Calculated properties

crystal	symmetry	case	method	κ_L along a in a single 100 nm grain [W/(m·K)]	κ_L along b in a single 100 nm grain [W/(m·K)]	lattice thermal conductivity κ_L of an individual 100 nm crystallite along the c axis [W/(m·K)]
Ag2 Mg1 S4 Si1	I-42m	temperature: 300 K	r2SCAN	1.2	1.2	0.57
GaSnO(BO3)	Pnma	at 300 K	r2SCAN	2.7	4.7	2.5
Ca1 O6 P2 Rb2	R-3m	temperature: 600 K	r2SCAN	1.2	1.2	1.1
Fe1 Mg2 O4	Cmmm	temperature: 600 K	r²SCAN+U	5.4	5.4	16
Fe1 Mn1 O6 Sb1	P4_2nm	temperature: 300 K	r²SCAN+U	12	12	13
Cu1 O8 P2 V1	P2_1/m	temperature: 300 K	r2SCAN	3.4	5.3	4.2
Co1 F6 Hf1	R-3	temperature: 300 K	r²SCAN+U	2.7	2.7	3.2
As1 Ca1	P-62m	temperature: 300 K	r²SCAN+rVV10	3.5	3.5	3.4
Mg1 Nb2 O6	P2_1/c	temperature: 600 K	r2SCAN	3.0	2.1	2.5
M-YTaO4	-	temperature: 600 K	r2SCAN	2.9	2.1	3.0
La2MnTiO6	P21/c	at 600 K	r²SCAN+U	1.8	1.5	1.8
Cl7 Dy2 Rb1	Pnma	temperature: 300 K	r²SCAN+rVV10	0.26	0.93	0.65